At the vdW-DF3-opt1 level, a substitutional Zn impurity at the Au site in Ag₆AuPd (space group P6̄m2, hexagonal) (1 of 6 replaced) shows an average DOS within approximately ±0.4 eV of the Fermi level of 0.273 states/eV per atom.